DFT results

## RhCoAl2 in P4/mmm, tetragonal
GGA-PBE results
minimum optical phonon frequency ω_min at the Γ point (imaginary modes negative): 164.7 1/cm

## Pb3MgNb2O9 in P-3m1, trigonal
BLYP results
minimum optical phonon frequency ω_min at the Γ point (imaginary modes negative): -96.68 1/cm

## AsGa3N4 in P3m1, trigonal
GGA-PBEsol results
minimum optical phonon frequency ω_min at the Γ point (imaginary modes negative): -26.85 1/cm

## Ba2TiPbO6 in P4/mmm, tetragonal
MACE-MPA-0+D3(BJ) (machine-learned potential) results
minimum optical phonon frequency ω_min at the Γ point (imaginary modes negative): -311.0 1/cm